bare Pd(100) following chlorine adsorption, 6.6 × 10¹⁴ cm⁻² Cl added, 1.21 nm² supercell
functional: r2SCAN+rVV10
remark: its electronic state is in doubt; r2SCAN+rVV10's magnetism here may be an artefact
N$_{broken}$ (back bonds, per cell): 0

initially bare rutile GeO2(110), after adsorbing 0.9 HBr per nm², 1.07 nm² cell
functional: r2SCAN+rVV10
remark: sensitive to the slab's thickness
N$_{broken}$ (back bonds, per cell): 0

initially bare Au(100), after adsorbing 11.9 I per nm², 1.34 nm² cell
functional: r2SCAN+rVV10
remark: a lower structure may exist; a rebuilt layer, which a real surface needn't reach
N$_{broken}$ (back bonds, per cell): 31

hydroxylated (001)-oriented monoclinic ZrO$_2$ with 7.5 bridging OH nm⁻², plus 0.9 adsorbed HF nm⁻², 1.07 nm² supercell
functional: r2SCAN+rVV10
N$_{broken}$ (back bonds, per cell): 0

3/4-ML F-covered AlN(0001) (ML = one F per top Al) after uptake of 6.0 HF per nm², 1.00 nm² supercell
functional: r2SCAN+rVV10
remark: a rebuilt layer, which a real surface needn't reach; the polar slab has an unscreened field
N$_{broken}$ (back bonds, per cell): 10

GaN(10-10), with one NH2 on each top Ga and one H on each top N, after adsorbing 8.1 HF per nm², 0.99 nm² cell
functional: r2SCAN+rVV10
N$_{broken}$ (back bonds, per cell): 0

initially bare ZrN(100), after replacing 2.4 N per nm² by 3 F each, 0.84 nm² supercell
functional: r2SCAN+rVV10
N$_{broken}$ (back bonds, per cell): 0

originally adsorbate-free amorphous InGaZnO$_4$ following an uptake of 6.0 HBr per nm², 1.16 nm² supercell
functional: r2SCAN+rVV10
remark: a rebuilt layer, which a real surface needn't reach; one patch of a glass that a learned potential made
N$_{broken}$ (back bonds, per cell): 8